First-principles data

[r2SCAN+rVV10, averaged at 300 K] NbS2Cl2 in #8: direction-averaged hole mass = 5.73 m₀
[r2SCAN, averaged at 300 K] cotunnite-type PbBr2: direction-averaged hole mass = 1.85 m₀
[r2SCAN, averaged at 300 K] SbAs3Te6 in #156: direction-averaged hole mass = 0.35 m₀
[a calculation of effective masses (r2SCAN on HSE06's structure, without spin-orbit coupling)] AlGaO3 in #161: direction-averaged hole mass = 2.05 m₀, electron density-of-states effective mass = 0.36 m₀, effective electron mass m_n* in the direction of lowest mass = 0.36 m₀, effective electron mass m_n* in the direction of largest mass = 0.38 m₀, splitting between the lowest and next conduction bands at the conduction band minimum = 3.13 eV, m*_DOS,h = 6.96 m₀